DFT results

With DFT (LDA), we obtain for ordered Ge0.5Si0.5O2 [No. 5] (+1.6% biaxial strain in the (001) plane) a maximum first-shell Si–neighbour separation r_max of 1.627 Å and a strain perpendicular to the (001) plane of -0.190 %.
Calculations on CeYCo4Si4 [No. 12] (-2% biaxial strain in the (001) plane) with DFT (LDA) yield a maximum first-shell Si–neighbour separation r_max of 2.432 Å and a strain perpendicular to the (001) plane of 1.586 %.
With DFT-PBE, we obtain for GeSi2 [No. 12] (-3% uniaxial strain along [100]) a maximum first-shell Si–neighbour separation r_max of 2.427 Å and a mean lateral strain ε_lat of 0.674 %.
With DFT-PBE, we obtain for TbNi4Si [Cmmm] (-1% biaxial strain in the (001) plane) a maximum first-shell Si–neighbour separation r_max of 2.382 Å and a strain perpendicular to the (001) plane of 0.733 %.
With DFT-r2SCAN, we obtain for ordered Si1.5Ge0.5C [No. 44] a maximum first-shell Si–neighbour separation r_max of 1.943 Å.
Calculations on ordered Sn0.5Si0.5O2 [No. 31] (-1.2% biaxial strain in the (001) plane) with DFT-PBE yield a maximum first-shell Si–neighbour separation r_max of 1.904 Å and a strain perpendicular to the (001) plane of 1.299 %.
Calculations on ordered Hf0.5Zr0.25Ti0.25Si [No. 6] (+0.8% biaxial strain in the (010) plane) with DFT-r2SCAN yield a maximum first-shell Si–neighbour separation r_max of 2.932 Å and a strain perpendicular to the (010) plane of -0.595 %.
With DFT (LDA), we obtain for SiSn [Pmma] a maximum first-shell Si–neighbour separation r_max of 2.574 Å.
With DFT-PBEsol, we obtain for ordered TiSi0.5Ge0.5 [No. 12] (-3.6% biaxial strain in the (001) plane) a maximum first-shell Si–neighbour separation r_max of 3.173 Å and a strain perpendicular to the (001) plane of 4.906 %.
Calculations on ordered W0.5Mo0.5Si2 [No. 3] (+1.5% uniaxial strain along [100]) with DFT-PBEsol yield a maximum first-shell Si–neighbour separation r_max of 2.701 Å and a mean lateral strain ε_lat of -0.280 %.
With DFT-r2SCAN, we obtain for NbWSi4 [Amm2] a maximum first-shell Si–neighbour separation r_max of 3.306 Å.
With DFT-PBE, we obtain for TiSi [No. 65] (+1.5% biaxial strain in the (001) plane) a maximum first-shell Si–neighbour separation r_max of 2.840 Å and a strain perpendicular to the (001) plane of -1.172 %.